Simulation summary

amorphous InGaZnO$_{4}$ generated with a cooling rate of 270 K/ps, In atom (bonded to 6 O; to 5 O without the defect; 3.84 Å from the defect) at an O vacancy holding two H (charge 0; as two H on metals; the missing O was bonded to 2 In and 1 Ga; nearest metals Ga at 1.8 Å, In at 2.3 Å, Zn at 2.8 Å, In at 2.9 Å and Zn at 3.5 Å) / DFT (r2SCAN) (remark: such values missed their lab check, which had only other elements; a learned potential made the glass; includes a lasting rearrangement of the glass) / quadrupole coupling C_Q of ¹¹⁵In 196 MHz / field-gradient asymmetry η 0.76